compound  space group  case  method  remark  Mo 3d core-electron binding energy shift (ΔCEBE) relative to the pristine lattice [eV]
molybdenite (molybdenum disulfide)  P6_3/mmc, #194  N-on-S substitution, 2H polytype, at the measured lattice, charge -1, atom: Mo with 1 N at 2.02 Å and 5 S at 2.41 to 2.42 Å, 2.0 Å from the defect  PBEsol ΔSCF on r2SCAN geometries  such values missed their lab check, which had only other elements  -0.37